formula & space group & system & functional & remark & result \\
\hline
NiBaS$_{2}$(100) & #129 & slab thickness = 4.3 Å & PBEsol & - & average nearest-neighbour interatomic distance 2.384 angstrom; slab thickness between the outermost nuclei 2.458 angstrom; shortest interatomic distance 2.190 angstrom \\
w-BN & P63mc & (11-20) surface, 7.7 Å film & PBE & - & average nearest-neighbour interatomic distance 1.500 angstrom; slab thickness between the outermost nuclei 6.298 angstrom; shortest interatomic distance 1.418 angstrom \\
low cristobalite (silica) & - & (100) facet, slab thickness = 10.2 Å & PBE & - & average nearest-neighbour interatomic distance 1.586 angstrom; slab thickness between the outermost nuclei 9.422 angstrom; shortest interatomic distance 1.530 angstrom \\
Bi3SbS2Te4 & - & sheet & PBEsol & - & average nearest-neighbour interatomic distance 2.919 angstrom; thickness t measured between outermost atomic centres 7.384 angstrom; length of lattice vector a 4.187 angstrom; lattice parameter b 7.267 angstrom; average nearest-neighbor distance around S (CN = 3) 2.844 angstrom \\
GeC (germanium carbide) & #194 & nanosheet, 3-layer slab & rev-vdW-DF2 & - & average nearest-neighbour interatomic distance 1.865 angstrom; thickness t measured between outermost atomic centres 7.238 angstrom; mean interlayer d-spacing 3.608 angstrom \\
FeNiSi2 & P21 & (001) surface, 8.9 Å film & PBE & doubtful & average nearest-neighbour interatomic distance 2.282 angstrom; slab thickness between the outermost nuclei 8.144 angstrom; shortest interatomic distance 2.234 angstrom \\
TaWN2 & Imm2 & (100) surface, 7.3 Å film & PBE & - & average nearest-neighbour interatomic distance 2.132 angstrom; slab thickness between the outermost nuclei 5.678 angstrom; shortest interatomic distance 2.043 angstrom \\
ZrSSe & #156 & nanosheet, 1 layer thick & PBE+D3(BJ) & - & average nearest-neighbour interatomic distance 2.603 angstrom; thickness t measured between outermost atomic centres 3.051 angstrom; length of lattice vector a 3.701 angstrom \\